Crystal & System & Theory & Remark & Quadrupole coupling C_Q of ¹⁷O [MHz] \\
\hline
amorphous Ga-Zn mixed oxide with a molar Ga-to-Zn ratio of 5:1 & O atom (bonded to 3 Ga; 2.77 Å from the defect) at interstitial H (charge -1; as H on metal; nearest metals Ga at 1.6 Å, Ga at 1.7 Å, Ga at 2.8 Å, Ga at 3.0 Å and Ga at 3.1 Å) & LAK on r²SCAN geometries & such values missed their lab check; a learned potential made the glass; usually not the lowest form at this charge & 2.21 \\
amorphous In-Ga-Zn oxide (In:Ga:Zn = 1:4:1) & O atom (bonded to 3 Ga; 3.34 Å from the defect) at an O vacancy holding one H (charge +1; as H on metal; the missing O was bonded to 1 In, 1 Ga and 1 Zn; nearest metals Ga at 1.9 Å, In at 2.2 Å, Zn at 2.2 Å, Ga at 3.4 Å and Ga at 3.6 Å) & LAK on r²SCAN geometries & such values missed their lab check; a learned potential made the glass & 4.07 \\